Simulation summary

We ran PET-OMat-S (machine-learned potential) on ordered Hf0.5Zr0.5In3 in I4mm (1:1 superlattice) and found that its isotropic shear modulus μ (Hill approximation) is 32.09 GPa, its aggregate Young's modulus Y (VRH) is 84.25 GPa, its highest phonon frequency at q = 0 for the cell used in the calculation is 162.7 cm⁻¹, its polycrystalline Poisson's ratio ν (Hill average) is 0.313, its aggregate compressional wave velocity VP is 3.685 km/s and its S-wave velocity of the polycrystalline material is 1.923 km/s.
We ran PET-OMat-S (machine-learned potential) on MoPd3 in I4/mmm and found that its isotropic shear modulus μ (Hill approximation) is 84.89 GPa, its aggregate Young's modulus Y (VRH) is 224.1 GPa, its C11 is 272.4 GPa, its C12 is 181.3 GPa, its C13 is 165.0 GPa and its C33 is 299.5 GPa.
We ran r²SCAN on MgMnSe2 in P4/nmm (2:2 superlattice) (remark: not the ground state) and found that its atomic volume is 20.4 Å3/atom.
We ran r²SCAN on Zn4SSeTe2 in I-4 and found that its electron band mass is 0.13 m0.
When inverse Heusler Fe2CoGe is calculated with r²SCAN, the density of states N(E) averaged over approximately EF ± 0.4 eV is 0.632 states/eV per atom, the spin polarisation near the Fermi level is -35.61 % and the maximum local spin moment is 2.812 μ_B.
We ran r²SCAN on La2Y2PTeSe2 in Pm (1:1 superlattice) and found that its E_f is -1.99 eV atom⁻¹.
We ran PBEsol on ScSe2 in P4/nmm and found that its density of states N(E) averaged over approximately EF ± 0.4 eV is 0.189 states/eV per atom.
When CoNiSi in Pnma is calculated with r2SCAN-L (remark: doubtful: it includes the strain energy of another functional's geometry), the E_f is -0.38 eV atom⁻¹.